[RPA@r2SCAN] O6 Te1 W1 in R3̄, #148: mixing energy relative to TeO₃ and WO₃ in the R3̄c structure = -0.818 meV per atom